DFT results

At the TASK on r2SCAN geometries level, 3C-SiC (F-43m) containing 3.0×10²¹ cm⁻³ of substitutional Ti_C (6.25% of the C sublattice) (periodic dopant array, charge state q = 0, cell fixed to the undoped r2SCAN lattice, local symmetry 3m, no SOC) (remark: not checked against measurements; the valence band edge is ill-defined) shows a theoretical mean energy of the third-lowest impurity band in the gap (above the valence band edge) of 1.85 eV, a theoretical bottom of the third-lowest impurity band in the gap (above the valence band edge) of 1.19 eV, a theoretical top of the third-lowest impurity band in the gap (above the valence band edge) of 2.15 eV, a filling of the third-lowest impurity band in the gap of 100 %, a share on Ti of the third-lowest impurity band in the gap of 46 % and a share on Ti's neighbors of the third-lowest impurity band in the gap of 23 %.